Computed values

| formula | symmetry | theory | mean separation ⟨d⟩ between germanium and its 2 closest neighbors [angstrom] | mean separation ⟨d⟩ between tin and its 2 closest neighbors [angstrom] |
|---|---|---|---|---|
| SnGe3C4 | Cm | DFT (r2SCAN) | 1.983 | 2.137 |